1. B2VW (Pmc2_1): r²SCAN average QTAIM charge of V 1.18 e, average QTAIM charge of W 0.70 e, average QTAIM charge of B -0.94 e